Within DFT (PBEsol), zirconium trialuminide (Al₃Zr) (space group P4/mmm, no. 123) (remark: doubtful) is found to have an average Fermi velocity of 4.473 10⁵ m/s and a c-axis Drude plasma frequency of 5.795 eV.
Within rSCAN, HfIrRh₂ (space group P4/mmm, no. 123) is found to have an average Fermi velocity of 4.698 10⁵ m/s.